DFT results

CoAl2 in Fd-3m; r²SCAN; cell volume per atom 13 Å³ per atom
Eu2Lu4Zn3Al3 in I4/mmm; PBE; computed band gap 0.0 eV